Computed values

HISS + transition-state theory with r²SCAN prefactors gives H at an interstitial site in amorphous In-Al-Zn oxide (In:Al:Zn = 3:1:2 at. ratio) (154-atom supercell, sample 2) (remark: a learned potential made the glass; the activation energy is too high, to judge by measurements on In-Ga-Zn oxides) an activation energy of the defect's diffusivity (charge +1, 100 to 400 °C) of 1.41 eV and a log10 of the diffusivity's Arrhenius prefactor in cm²/s (charge +1, 100 to 400 °C) of -1.0.
HSE06 (relaxed in HSE06) + transition-state theory with r²SCAN prefactors gives oxygen vacancy in amorphous Ga–Zn–O (Ga:Zn = 1:5) (150-atom supercell, sample 6) (remark: a learned potential made the glass; not checked against measurements; corrected for the glass's own relaxation) an activation energy of the defect's diffusivity (charge +2, 100 to 400 °C) of 1.68 eV and a log10 of the diffusivity's Arrhenius prefactor in cm²/s (charge +2, 100 to 400 °C) of 0.9.
HSE06 + transition-state theory with r²SCAN prefactors gives interstitial H in amorphous In2O3 (in cells of 150 atoms) (150-atom supercell, sample 4) (remark: a learned potential made the glass; the activation energy is too high, to judge by measurements on In-Ga-Zn oxides) an activation energy of the defect's diffusivity (charge +1, 100 to 400 °C) of 1.22 eV and a log10 of the diffusivity's Arrhenius prefactor in cm²/s (charge +1, 100 to 400 °C) of -1.3.
r²SCAN + transition-state theory predicts that V_O defect in amorphous InGaZnO4 with a low density of 4.75 g/cm³ (168-atom supercell, sample 8) (remark: a learned potential made the glass; not checked against measurements; corrected for the glass's own relaxation; a lower path may be missing) has an activation energy of the defect's diffusivity (charge +2, 100 to 400 °C) of 1.29 eV and a log10 of the diffusivity's Arrhenius prefactor in cm²/s (charge +2, 100 to 400 °C) of -2.6.
HISS + transition-state theory with r²SCAN prefactors predicts that interstitial H in amorphous In-Ge oxide (In:Ge = 5:1) (155-atom sample no. 4) (remark: a learned potential made the glass; the activation energy is too high, to judge by measurements on In-Ga-Zn oxides) has an activation energy of the defect's diffusivity (charge +1, 100 to 400 °C) of 1.10 eV and a log10 of the diffusivity's Arrhenius prefactor in cm²/s (charge +1, 100 to 400 °C) of -1.7.
HSE06 + transition-state theory with r²SCAN prefactors gives H at an interstitial site in amorphous In-Sn-Zn oxide (In:Sn:Zn = 1:1:1 at. ratio) (150-atom supercell, sample 5) (remark: a learned potential made the glass; the activation energy is too high, to judge by measurements on In-Ga-Zn oxides) an activation energy of the defect's diffusivity (charge +1, 100 to 400 °C) of 1.38 eV and a log10 of the diffusivity's Arrhenius prefactor in cm²/s (charge +1, 100 to 400 °C) of -0.6.
HSE06 (relaxed in HSE06) + transition-state theory with r²SCAN prefactors gives H at an interstitial site in amorphous In-Hf-Zn oxide (In:Hf:Zn = 3:1:2 at. ratio) (145-atom supercell, sample 3) (remark: a learned potential made the glass; the activation energy is too high, to judge by measurements on In-Ga-Zn oxides) an activation energy of the defect's diffusivity (charge +1, 100 to 400 °C) of 1.23 eV and a log10 of the diffusivity's Arrhenius prefactor in cm²/s (charge +1, 100 to 400 °C) of -1.7.
HISS + transition-state theory with r²SCAN prefactors predicts that H at an interstitial site in amorphous In-Ga-Sn oxide (In:Ga:Sn = 4:1:1 at. ratio) (averaged over samples) (remark: a learned potential made the glass; the activation energy is too high, to judge by measurements on In-Ga-Zn oxides) has an activation energy of the defect's diffusivity (charge +1, 100 to 400 °C) of 1.43 eV.